Calculated properties

* Fe2Ni2Ga (R-3m), on the lattice of Fe2Ni2Al: HSE12s theoretical band gap 0.00 eV
* SrAg2GaGe (I4mm): DFT-r2SCAN electron-phonon resistivity at 300 K 16.6 μΩ·cm
* V4CP2N (P-3m1, #164): DFT-PBEsol DOS within ~0.2 eV of E_F 0.572 states/eV per atom, polycrystalline shear modulus in the Voigt-Reuss-Hill approximation 143.8 GPa, E_VRH 361.0 GPa, elastic tensor component C11 389.8 GPa, elastic tensor component C12 133.2 GPa, elastic tensor component C13 195.1 GPa
* CsBC (P-6m2): DFT-PBEsol volumetric mass density 6.004 g/cm^3, mean nearest-neighbor separation 2.172 Å, cell parameter a 3.025 Å, length of lattice vector c 5.436 Å, ⟨d⟩ from the Cs site to its 18 NNs 3.162 Å
* ordered CuZn0.5Cd0.5VO4 (C2/m, #12), (001) biaxial strain, ε = +1.5%: DFT-r2SCAN strain energy 2.982 meV/atom, mean in-plane stress σ_∥ (positive = tensile) 2.693 GPa
* Pb6SSeTe4 (P3m1, #156): DFT (LDA) (remark: doubtful) harmonic mean of the directional hole effective masses 0.079 m0
* ordered Sn0.5Ge0.5Se2 (C2, #5): rMS-RPBEl (remark: doubtful: it relaxed to a cell whose proportions differ from the given one's by over 8%) mean atomic volume 34.2 Å3/atom
* TaCr2 (Fd-3m, #227): DFT-PBEsol VRH Poisson's ratio 0.357, longitudinal sound velocity v_l (polycrystalline) 5.641 km s⁻¹, isotropic aggregate V_S 2.659 km s⁻¹, Debye temperature from elastic constants 375.0 K